hybrid DFT (HSE06) predicts that monoclinic In2 S3 [#12] (+3% biaxial strain in (001), no Poisson relaxation) has a calculated smallest direct gap of 1.896 eV. Experimentally, unstrained In2 S3 (β, tetragonal, spinel type, I41/amd) has a smallest direct gap of 2.03 eV.
HSE03 predicts that CdZn3SeTe3 [Amm2] has a calculated smallest direct gap of 1.565 eV and a hole mass (harmonic mean over directions) of 0.234 m_e.